Simulation summary

ωB97M-V/C-PCM//B3LYP-D4 run on H2O + In(OH)2(OInF2(H2O))(H2O) → InF2(OH)(H2O) + In(OH)3(H2O) in aqueous solution, undissociated molecules at 1 mol/L in pure water, no explicit solvent (remark: checked against only a few measurements) finished: free-energy change ΔG from reactants to products at 25 °C = 45.8 kJ/mol
transition-state theory on rev-vdW-DF2//r2SCAN+rVV10 run on amorphous Si3N4 with 4.3 NH2 and 4.3 NH per nm², reaction [C2H3O2]* + Mo(C6H6)2 → [C2H3O2]Mo(C6H6)* + C6H6 at a full inhibitor layer of acetic acid (bound by AcOH + NH2* → C2H3O2* + NH3; 4.3 per nm²), less one molecule per cell,, 1.16 nm² cell, gas at 10 Pa (remark: not checked against measurements; a structure isn't fully relaxed; from a constrained structure, not a true saddle; its edge-sharing tetrahedra may be unusually reactive; one patch of a glass that a learned potential made; the slab has a lower form; the true top may be higher; with estimated vibrations) finished: log10 of the reactive uptake coefficient at 250 °C = -5.0
r2SCAN run on amorphous InGaZnO_x (In/Ga/Zn molar ratio 3/1/1), O atom (bonded to 4 In at 2.17 to 2.40 Å), defect-free, quenched sample 3 (remark: such values missed their lab check; a learned potential made the glass) finished: ¹⁷O NMR quadrupolar coupling parameter C_Q = 2.95 MHz, electric field gradient asymmetry parameter = 0.53
r2SCAN+rVV10 run on low-cristobalite SiO2(101) surface with 4.9 F per 100 Å², etch step (*O)2SiF2 + CHF3(g) → (*O)SiF3 + *OCHF2 (CHF3 breaking the Si-O back bond; once the site has reacted with 1 HF), 1.63 nm² cell finished: newly formed Si–F bond distance in the product state = 1.56 Å, newly formed O–C bond distance in the product state = 1.38 Å